Si diffusion along the coincidence interface of Rh(111) with N-terminated WC-type TaN(0001) (matched at 16:13 surface cells, rotated by 13.9°, TaN strained by 1.5% and 1.5%) was studied in DFT-PBEsol (remark: the same calculation in r2SCAN missed its lab check; an idealized interface), where its diffusion barrier of the Si_RhV_Rh pair along [1̄01] equals 1.74 eV and its diffusion barrier of the Si_RhV_Rh pair along [12̄1] equals 1.74 eV.